Simulation summary

formula	space group	system	functional	remark	result
hexagonal La₂O₃	-	vacancy–zirconium defect pair (V_{La}–Zr_{La}), most favourable atomic arrangement for each defect charge	hybrid DFT (HSE06)	not checked against measurements	formation energy relative to the unstrained crystal at -1.5% hydrostatic volume strain, charge -2, Fermi energy at the valence band edge 19 meV; formation energy relative to the unstrained crystal at +1.5% hydrostatic volume strain, charge -2, Fermi energy at the valence band edge -58 meV; strain-induced shift in formation energy under -2% in-plane biaxial strain on (001), q = -2, E_F = E_VBM -107 meV; strain-induced shift in formation energy under +2% in-plane biaxial strain on (001), q = -2, E_F = E_VBM -341 meV; ΔE_form (-1% strain, uniaxial stress ∥ [100], q = -2, E_F at VBM, most stable orientation) -81 meV; ΔE_form (+1% strain, uniaxial stress ∥ [100], q = -2, E_F at VBM, most stable orientation) -60 meV
4H-SiC	-	silicon–silicon defect pair (Si_{C}–Si_{C}), most favourable atomic arrangement for each defect charge	hybrid DFT (HSE06)	not checked against measurements	formation energy relative to the unstrained crystal at -1.5% hydrostatic volume strain, defect charge 0 674 meV; formation energy relative to the unstrained crystal at +1.5% hydrostatic volume strain, defect charge 0 -658 meV; strain-induced shift in formation energy under -2% in-plane biaxial strain on (001), charge state q = 0 1689 meV; strain-induced shift in formation energy under +2% in-plane biaxial strain on (001), charge state q = 0 -1601 meV; change in defect formation energy at -1% strain under uniaxial stress along [100] for charge state 0, most favorable orientation 323 meV; change in defect formation energy at +1% strain under uniaxial stress along [100] for charge state 0, most favorable orientation -331 meV
diamond cubic Si	-	silicon–bismuth defect pair (Siᵢ–Bi_{Si}), most favourable atomic arrangement for each defect charge	hybrid DFT (HSE06)	-	formation energy relative to the unstrained crystal at -1.5% hydrostatic volume strain, charge +1, Fermi energy at the valence band edge 238 meV; formation energy relative to the unstrained crystal at +1.5% hydrostatic volume strain, charge +1, Fermi energy at the valence band edge -234 meV; formation energy shift for q = +1 at E_F = E_V under -2% in-plane biaxial strain on (001), energetically preferred orientation 468 meV; formation energy shift for q = +1 at E_F = E_V under +2% in-plane biaxial strain on (001), energetically preferred orientation -242 meV; ΔE_form (-1% strain, uniaxial stress ∥ [110], q = +1, E_F at VBM, most stable orientation) 132 meV; ΔE_form (+1% strain, uniaxial stress ∥ [110], q = +1, E_F at VBM, most stable orientation) -84 meV
zinc blende AlAs	F-43m, cubic	vacancy–oxygen defect pair (V_{Al}–O_{As}), most favourable atomic arrangement for each defect charge	hybrid DFT (HSE06)	the spin is unsure; not checked against measurements	formation energy relative to the unstrained crystal at -1.5% hydrostatic volume strain, defect charge 0 -235 meV; formation energy relative to the unstrained crystal at +1.5% hydrostatic volume strain, defect charge 0 208 meV; E_f(ε) − E_f(0) for charge state q = 0, biaxial strain ε = -2% in the (001) plane, most favorable orientation -389 meV; E_f(ε) − E_f(0) for charge state q = 0, biaxial strain ε = +2% in the (001) plane, most favorable orientation 236 meV; change in defect formation energy at -1% strain under uniaxial stress along [110] for charge state 0, most favorable orientation -148 meV; change in defect formation energy at +1% strain under uniaxial stress along [110] for charge state 0, most favorable orientation 12 meV
zinc blende GaAs	-	vacancy–zinc defect pair (V_{As}–Zn_{Ga}), most favourable atomic arrangement for each defect charge	hybrid DFT (HSE06)	-	formation energy relative to the unstrained crystal at -1.5% hydrostatic volume strain, defect charge 0 -74 meV; formation energy relative to the unstrained crystal at +1.5% hydrostatic volume strain, defect charge 0 56 meV; E_f(ε) − E_f(0) for charge state q = 0, biaxial strain ε = -2% in the (001) plane, most favorable orientation -270 meV; E_f(ε) − E_f(0) for charge state q = 0, biaxial strain ε = +2% in the (001) plane, most favorable orientation -2 meV; change in defect formation energy at -1% strain under uniaxial stress along [110] for charge state 0, most favorable orientation -109 meV; change in defect formation energy at +1% strain under uniaxial stress along [110] for charge state 0, most favorable orientation -5 meV
monoclinic HfO₂	P2₁/c, monoclinic	interstitial tungsten atom, most favourable atomic arrangement for each defect charge	hybrid DFT (HSE06)	the supercell may bias an open shell's anisotropy; not checked against measurements	formation energy relative to the unstrained crystal at -1.5% hydrostatic volume strain, charge +1, Fermi energy at the valence band edge 319 meV; formation energy relative to the unstrained crystal at +1.5% hydrostatic volume strain, charge +1, Fermi energy at the valence band edge -307 meV; strain-induced shift in formation energy under -2% in-plane biaxial strain on (001), q = +1, E_F = E_VBM 130 meV; strain-induced shift in formation energy under +2% in-plane biaxial strain on (001), q = +1, E_F = E_VBM -200 meV; formation energy change ΔE_form at the VBM for defect charge +1 (uniaxial stress ∥ [100], -1% strain) 73 meV; formation energy change ΔE_form at the VBM for defect charge +1 (uniaxial stress ∥ [100], +1% strain) -69 meV
Ge-I	-	nitrogen–carbon defect pair (N_{Ge}–C_{Ge}), most favourable atomic arrangement for each defect charge	hybrid DFT (HSE06)	-	formation energy relative to the unstrained crystal at -1.5% hydrostatic volume strain, charge -1, Fermi energy at the valence band edge -266 meV; formation energy shift for q = -1 at E_F = E_V under -2% in-plane biaxial strain on (001), energetically preferred orientation -598 meV; ΔE_form (-1% strain, uniaxial stress ∥ [110], q = -1, E_F at VBM, most stable orientation) -273 meV; ΔE_form (+1% strain, uniaxial stress ∥ [110], q = -1, E_F at VBM, most stable orientation) -30 meV
cubic Y₂O₃	-	zirconium–silicon defect pair (Zr_{Y}–Si_{Y}), most favourable atomic arrangement for each defect charge	hybrid DFT (HSE06)	not checked against measurements	formation energy relative to the unstrained crystal at -1.5% hydrostatic volume strain, defect charge 0 -132 meV; formation energy relative to the unstrained crystal at +1.5% hydrostatic volume strain, defect charge 0 120 meV; E_f(ε) − E_f(0) for charge state q = 0, biaxial strain ε = -2% in the (001) plane, most favorable orientation -281 meV; E_f(ε) − E_f(0) for charge state q = 0, biaxial strain ε = +2% in the (001) plane, most favorable orientation 26 meV; change in defect formation energy at -1% strain under uniaxial stress along [110] for charge state 0, most favorable orientation -131 meV; change in defect formation energy at +1% strain under uniaxial stress along [110] for charge state 0, most favorable orientation -48 meV